DFT-HSE06 run on CaF6Sr2 (No. 71) finished: computed smallest direct band-gap energy E_g,dir = 9.16 eV
r²SCAN+U+rVV10 run on BaO8V3 (No. 11) finished: modulus of elasticity in shear = 33 GPa, Young's modulus (Y) = 87 GPa
DFT-r2SCAN run on epsilon-Ag2O11V4 finished: E_f = -2.13 eV atom⁻¹
DFT-r2SCAN run on (001)-oriented PSc5Se4 surface (No. 87) finished: adsorption energy of the undissociated N2 molecule with the r²SCAN meta-GGA = -0.45 eV
DFT-HSE06 run on O6Se2Ti (No. 14) finished: computed band gap E_g = 4.03 eV
DFT-r2SCAN run on B9MgN (No. 166) finished: magnetic moment = 0.00 Bohr magnetons per atom
DFT-r2SCAN run on Hf3HgN (No. 63) finished: modulus of elasticity in shear = 91 GPa, Young's modulus (Y) = 231 GPa
DFT-HSE06 run on HfSe3 (No. 11) finished: computed smallest direct band-gap energy E_g,dir = 1.37 eV
DFT-HSE06 run on Bi12O28Ta3W (No. 1) finished: computed band gap E_g = 1.50 eV
DFT-r2SCAN run on Al2Se4Sr (No. 66) finished: atomic volume = 27.1 Å^3/atom
DFT-HSE06 run on Cd4Zn11CrSe16 (I222) finished: computed band gap E_g = 1.72 eV
DFT-r2SCAN run on SnTe5 (C2) finished: mass per unit volume = 6.31 g/cc, decomposition energy (negative if stable) = 72 meV/atom, cohesive energy per atom = 2.45 eV atom⁻¹, density of states at the Fermi energy = 0.45 per eV per atom
DFT-r2SCAN run on Al8Be8CoN24Si7 (No. 1) finished: mass per unit volume = 3.34 g/cc, decomposition energy (negative if stable) = 87 meV/atom, cohesive energy per atom = 5.72 eV atom⁻¹
r²SCAN+rVV10 run on ErF5Sr (No. 15) finished: mass per unit volume = 6.35 g/cc, decomposition energy (negative if stable) = 16 meV/atom
DFT-r2SCAN run on Lu11O48TaY12 (No. 1) finished: atomic volume = 12.5 Å^3/atom
r²SCAN+rVV10 run on Ba4Zn (No. 139) finished: elongation of the equilibrium crystal shape = 1, equilibrium morphology flatness = 1.141, proportion of the equilibrium particle surface occupied by the dominant facet type = 36 %, mean specific surface energy of the Wulff polyhedron = 0.41 J/m^2, formation energy of a 5 nm nanoparticle = 0.091 eV atom⁻¹, equilibrium morphology sphericity = 0.93